r²SCAN+rVV10 run on CuMnInSe3 (copper manganese indium selenide) [Cm], at T = 300 K finished: frequency below which heat is carried in 100 nm grains (50%) = 40 cm-1, frequency below which heat is carried in 100 nm grains (90%) = 88 cm-1
r²SCAN run on ZnSi64 [P-43m], at 300 K finished: frequency below which heat is carried in 100 nm grains (50%) = 152 cm-1, frequency below which heat is carried in 100 nm grains (90%) = 306 cm-1
r²SCAN run on MgAl2GeN4 [I-42m], at T = 300 K finished: frequency below which heat is carried in 100 nm grains (50%) = 176 cm-1, frequency below which heat is carried in 100 nm grains (90%) = 389 cm-1
r²SCAN run on SrScRuO6 (strontium scandium ruthenium oxide) [P312], at T = 300 K finished: frequency below which heat is carried in 100 nm grains (50%) = 60 cm-1, frequency below which heat is carried in 100 nm grains (90%) = 227 cm-1
r²SCAN run on NiAs-type MgSe [P63/mmc], at 600 K finished: frequency below which heat is carried in 100 nm grains (50%) = 99 cm-1, frequency below which heat is carried in 100 nm grains (90%) = 194 cm-1
r²SCAN+rVV10 run on ordered Cs0.5Li0.5Cl [C2/c], at T = 300 K finished: frequency below which heat is carried in 100 nm grains (50%) = 28 cm-1, frequency below which heat is carried in 100 nm grains (90%) = 148 cm-1
r²SCAN run on Ba3In2(PO4)4 [P21/c], at 600 K finished: frequency below which heat is carried in 100 nm grains (50%) = 42 cm-1, frequency below which heat is carried in 100 nm grains (90%) = 207 cm-1
r²SCAN+rVV10 run on Ca5MgSe6 (calcium magnesium selenide) [C2/m], at T = 600 K finished: frequency below which heat is carried in 100 nm grains (50%) = 75 cm-1, frequency below which heat is carried in 100 nm grains (90%) = 135 cm-1